Simulation summary

- film of orthorhombic YSi (001) on tetragonal KAgO (110): r2SCAN+rVV10 (remark: this method failed a lab check: work of separation) work of separation 1.24 J m-2
- CuAu (101) on TiN (001): r2SCAN+rVV10 work of separation 1.72 J m-2, work of adhesion (capped at twice the metal surface energy) 1.72 J m-2, θ_c 77 deg, interface spacing 2.62 Å
- Pnnm NiSb2(101) on I-42m V3S(110): r2SCAN+rVV10 work of separation 2.01 J m-2, closest atomic contact across the interface 2.63 Å, contact potential difference Φ(NiSb2) − Φ(V3S) 1.14 eV
- Ir (111) on Ta3N5 (110): r2SCAN+rVV10 (remark: this method failed its lab check) work of separation 2.04 J m-2, work of adhesion (capped at twice the metal surface energy) 2.04 J m-2, θ_c 107 deg